Calculated properties

1. crystalline Mo3NbN4 on a-HfO2, with 2 interfacial O atoms per nm²: r²SCAN (remark: a learned potential made the glass) vacuum work function of the separated metal slab 4.872 eV, rigid work of separation 3.509 J m-2
2. crystalline Ta3W on amorphous Al2O3 with 7 O/nm² between them: r²SCAN (remark: a learned potential made the glass) vacuum work function of the separated metal slab 5.102 eV, rigid work of separation 2.263 J m-2
3. crystalline W3Cd on a-Al2O3: r²SCAN (remark: a learned potential made the glass) vacuum work function of the separated metal slab 4.637 eV, rigid work of separation 2.094 J m-2
4. crystalline ZrN on amorphous HfO2 with 7 O/nm² between them: r²SCAN (remark: a learned potential made the glass) vacuum work function of the separated metal slab 4.700 eV
5. crystalline WZrC2 on a-ZrO2, with 4.5 interfacial O atoms per nm²: r²SCAN (remark: a learned potential made the glass) vacuum work function of the separated metal slab 4.927 eV
6. Ir3Hf on a-HfSiO4: r²SCAN (remark: a learned potential made the glass) vacuum work function of the separated metal slab 3.856 eV, rigid work of separation 2.111 J m-2
7. crystalline WAlN2 on amorphous HfO2: r²SCAN (remark: a learned potential made the glass) vacuum work function of the separated metal slab 3.976 eV, rigid work of separation 2.963 J m-2
8. crystalline AgIr on a-ZrO2, with 7 interfacial O atoms per nm²: r²SCAN (remark: a learned potential made the glass) vacuum work function of the separated metal slab 5.339 eV, rigid work of separation 2.268 J m-2
9. largely disordered MgRu on amorphous HfO2 with 7 O/nm² between them: r²SCAN (remark: a learned potential made the glass) vacuum work function of the separated metal slab 3.855 eV
10. crystalline Pt on a-ZrO2, with 4.5 interfacial O atoms per nm²: r²SCAN (remark: a learned potential made the glass) vacuum work function of the separated metal slab 6.645 eV, rigid work of separation 2.254 J m-2
11. crystalline Tc3Zr on a-ZrO2, with 7 interfacial O atoms per nm²: r²SCAN (remark: a learned potential made the glass) vacuum work function of the separated metal slab 4.472 eV, rigid work of separation 3.279 J m-2
12. crystalline MoAlN2 on a-ZrO2, with 2 interfacial O atoms per nm²: r²SCAN (remark: a learned potential made the glass) vacuum work function of the separated metal slab 4.650 eV, rigid work of separation 4.068 J m-2
13. largely disordered PtZr on a-Al2O3: r²SCAN (remark: a learned potential made the glass) vacuum work function of the separated metal slab 3.424 eV, rigid work of separation 3.594 J m-2
14. largely disordered Pd3Lu on a-Al2O3, with 7 interfacial O atoms per nm²: r²SCAN (remark: a learned potential made the glass) vacuum work function of the separated metal slab 3.842 eV
15. crystalline Mo3ZrC4 on a-Al2O3, with 2 interfacial O atoms per nm²: r²SCAN (remark: a learned potential made the glass) vacuum work function of the separated metal slab 4.805 eV, rigid work of separation 2.531 J m-2
16. Y3Ir on a-Al2O3: r²SCAN (remark: a learned potential made the glass) vacuum work function of the separated metal slab 2.874 eV